Calculated properties

We ran DFT (PBEsol) on Cr2ZnN (P63/mmc) and found that its E<sub>f</sub> is -0.3 eV per atom.
When ScPtAs (#216) is calculated with derived from r2SCAN and from the RPA on formation and cohesion (on r2SCAN's orbitals), the random-phase approximation energy of formation relative to the DFT value is 0.09 eV per atom.
When BNO<sub>4</sub> (#57) is calculated with hybrid DFT (HSE06), the calculated electronic band gap is 5.2 eV.
When LaYCo2C2 (P-4m2) is calculated with DFT (r2SCAN), the calculated density is 6.24 g cm⁻³, the energy relative to competing phases is 12 meV per atom, the atomization energy per atom is 5.74 eV per atom and the N(E<sub>F</sub>) is 0.46 per eV per atom.
We ran DFT (PBEsol) on YCo<sub>2</sub>Cu<sub>2</sub>Al (#65) and found that its E<sub>f</sub> is -0.3 eV per atom.
We ran DFT (r2SCAN) on Li<sub>3</sub>In<sub>2</sub>Se<sub>4</sub>F (#8) and found that its E<sub>f</sub> is -1.4 eV per atom.
When Ti2Si (P63/mmc) is calculated with DFT (r2SCAN) (remark: the magnetic order is undecided), the site magnetic moment (max.) is 0.27 μ_B, the magnetization is 0.00 T, the absolute spin polarisation at the Fermi level is 0.00 % and the energy change from FM to the most stable non-FM ordering is -2.2 meV per magnetic atom.
We ran DFT (r2SCAN) on Rb<sub>2</sub>PtHg (#164) and found that its calculated electronic band gap is 0.0 eV.